We ran hybrid DFT (HSE06) on missing O atom with S added, near the boundary of amorphous SiO2 on amorphous InGaZnO4 (model 2) (d_int = 1.2 Å (in a-InGaZnO4, from interface #1)) (remark: one site in one model; the defect moves or rebonds away from this site; a nearby site is lower; a lower structure may be missing; includes a wider rearrangement of the stack; not checked against measurements) and found that its Eb(S) at EF = EC of a-InGaZnO4 (vs. free S atom, Eb > 0 means bound) is 4.50 eV.
When O vacancy with added S near the amorphous Al2O3/amorphous InGaZnO4 interface (d_int = 0.2 Å (in a-InGaZnO4, from interface #1)) is calculated with hybrid DFT (HSE06) (remark: one site in one model; a lower structure may be missing; not checked against measurements), the binding energy of S relative to a free S atom (positive if bound), charge state +2 before and after binding is 2.15 eV and the Eb(S) at EF = EC of a-InGaZnO4 (vs. free S atom, Eb > 0 means bound) is 3.03 eV.